{"formula": "H-terminated Si(001)-(2×1)", "case": "reaction SiHCl(g) + H* → SiH2Cl* (insertion in a surface bond) at a surface Si atom, A = 2.36 nm² per surface cell", "xc": "ωB97M-V//r²SCAN+rVV10 with a CCSD(T) cluster correction", "remark": "not checked against measurements", "adsorption energy before reaction (negative if bound) [eV]": -0.68, "reaction energy (from the separated reactants to the product) [eV]": -2.33}
{"formula": "silanol-terminated SiO2(101) in the α-cristobalite structure, α_OH = 4.9 OH/nm² (single silanols only)", "case": "reaction O-InMe2* + NH3 → O-InMe(NH2)* + CH4 (co-reactant's ligand exchange; following O-H* + InMe3 → O-InMe2* + CH4; the grafted In is bonded to one O and one OH of the surface), A = 1.63 nm² per surface cell", "xc": "rev-vdW-DF2//r²SCAN+rVV10", "remark": "not checked against measurements", "adsorption energy before reaction (negative if bound) [eV]": -0.78, "reaction energy (from the separated reactants to the separated products) [eV]": -0.60, "reaction energy (from the separated reactants to the separated products, at the best site found) [eV]": -0.65, "reaction energy (from the separated reactants to the adsorbed products, before desorption) [eV]": -0.74, "desorption energy of the gaseous product [eV]": 0.14}
{"formula": "β-Si3N4(0001) bearing 6.0 NH2 groups and 6.0 NH groups per nm²", "case": "reaction N-H* + GaEt3 → N-GaEt2* + C2H6 (first ligand exchange), A = 1.50 nm² per surface cell", "xc": "r²SCAN+rVV10", "remark": "not checked against measurements", "adsorption energy before reaction (negative if bound) [eV]": -1.21, "reaction energy (from the separated reactants to the separated products) [eV]": -0.95, "reaction energy (from the separated reactants to the separated products, at the best site found) [eV]": -1.20, "reaction energy (from the separated reactants to the adsorbed products, before desorption) [eV]": -1.25, "desorption energy of the gaseous product [eV]": 0.30}
{"formula": "otherwise H-covered Si(001) with a (2×1) reconstruction", "case": "reaction SiH4(g) → SiH3* + H* (dissociative adsorption; SiH3 goes to the Ge atom and H to the Si atom) at the two atoms of one dimer (bare Si and bare Ge), A = 2.36 nm² per surface cell", "xc": "rev-vdW-DF2//r²SCAN+rVV10", "remark": "not checked against measurements", "adsorption energy before reaction (negative if bound) [eV]": -0.32, "reaction energy (from the separated reactants to the product) [eV]": -1.85}
{"formula": "H-covered Ge(110)", "case": "reaction AsH3(g) + H* → AsH2* + H2(g) (exchange with a surface group; the two bonds swap partners) at a surface Ge atom, 1.36 nm² cell", "xc": "RPBE//r²SCAN+rVV10", "remark": "not checked against measurements", "adsorption energy before reaction (negative if bound) [eV]": 0.07, "reaction energy (from the separated reactants to the separated products) [eV]": -0.19, "reaction energy (from the separated reactants to the adsorbed products, before desorption) [eV]": -0.17, "desorption energy of the gaseous product [eV]": -0.02}
{"formula": "bare Co(0001)", "case": "reaction MoOCl4 → MoOCl3* + Cl* (dissociative adsorption), 0.84 nm² cell", "xc": "rev-vdW-DF2//r²SCAN+rVV10", "remark": "not checked against measurements", "adsorption energy before reaction (negative if bound) [eV]": -3.49, "reaction energy (from the separated reactants to the product) [eV]": -3.88, "reaction energy (from the separated reactants to the product, at the best site found) [eV]": -4.03}
{"formula": "otherwise hydrogen-terminated silicon (001)-(2×1) with one carbon atom in the nearest equivalent top site not bonded to the reaction site", "case": "reaction Si2H6(g) → SiH3* + SiH3* (dissociative adsorption) at the two atoms of one dimer (bare Si and bare Si), A = 2.36 nm² per surface cell", "xc": "rev-vdW-DF2//r²SCAN+rVV10", "remark": "not checked against measurements", "adsorption energy before reaction (negative if bound) [eV]": -0.39, "reaction energy (from the separated reactants to the product) [eV]": -2.46}